Calculated properties

Heusler Pd₂TiIn was studied in r²SCAN, where its bulk modulus equals 157 GPa.